With r2SCAN+U+rVV10, we obtain for V2MgF12 (#147) a volume of 12 Å³/atom.